{"formula": "H adsorbed on free-standing single-layer GaTe", "xc": "rev-vdW-DF2", "preferred charge state when the Fermi level lies at the middle of the band gap [e]": 1}
{"formula": "an adlayer of EtCp on Mo(110)", "case": "1.75 nm² cell", "xc": "rev-vdW-DF2", "remark": "not checked against measurements", "average formation energy per adsorbate at a coverage of 0.6 nm⁻², relative to gas-phase CH4 and H2 [eV]": 4.44, "average formation energy per adsorbate at a coverage of 1.1 nm⁻², relative to gas-phase CH4 and H2 [eV]": 4.44, "average formation energy per adsorbate at a coverage of 1.7 nm⁻², relative to gas-phase CH4 and H2 [eV]": 4.49, "average formation energy per adsorbate at a coverage of 2.3 nm⁻², relative to gas-phase CH4 and H2 [eV]": 4.57, "average formation energy per adsorbate at a coverage of 2.9 nm⁻², relative to gas-phase CH4 and H2 [eV]": 4.74, "average formation energy per adsorbate at a coverage of 3.4 nm⁻², relative to gas-phase CH4 and H2 [eV]": 5.15}
{"formula": "Co_6 on the (101) surface of α-cristobalite SiO2 bearing 4.9 F atoms per nm²", "case": "most stable structure located, not reacted with the substrate", "xc": "r2SCAN+rVV10", "remark": "this method missed its lab check; rests on an intact structure that is metastable against reacting with the surface", "energy to remove one atom from the cluster as an isolated adatom [eV]": 3.23, "E_frag (4 + 2 atoms, fragments adsorbed) [eV]": 3.97, "E_frag (3 + 3 atoms, fragments adsorbed) [eV]": 4.47}
{"formula": "gas-phase dissociative ionization e⁻ + Hf(NEtMe) → Hf + NEtMe⁺ (rearranged) + 2 e⁻", "xc": "PBE0-D3(BJ)//ωB97X-D3(BJ)", "remark": "not checked against measurements; an atom's spin-orbit lowering may be too small", "thermodynamic threshold energy at 0 K [eV]": 9.12}
{"formula": "gas-phase reaction AsH2(iBu) → AsH3 + Me2C=CH2", "xc": "PBE0-D3(BJ)", "remark": "not checked against measurements", "reaction enthalpy at 298 K [kJ mol⁻¹]": 84.4, "ΔS_rxn at 298 K and 1 bar [J/(mol K)]": 148}
{"formula": "interstitial hydrogen in amorphous indium gallium zinc oxide (In:Ga:Zn = 1:1:2)", "case": "average for O sites with 4 Zn nearest neighbors", "xc": "r²SCAN", "remark": "a learned potential made the glass; not checked against measurements", "relative site energy versus the average O site (q = +1) [eV]": -0.19}
{"formula": "amorphous Al2O3 with 7.2 OH groups/nm²", "case": "C atom (bonded to 2 H and 2 C) of intact adsorbed EtCOOH, coverage 0.90 × 10¹⁴ cm⁻²", "xc": "PBEsol ΔSCF on r2SCAN+rVV10 geometries", "remark": "one small patch, and a learned potential made the glass; the surface is metastable, as it has a lower form", "EB(C 1s) (adsorbate-free surface E_vac = 0, calibrated to one experimental line) [eV]": 291.11}
{"formula": "γ-indium monoselenide", "sg": "R3m", "case": "C(i)", "xc": "HSE06", "remark": "a further charge may be stable; a lower state may be missing; this method missed its lab check", "only stable charge state q [e]": 0.00}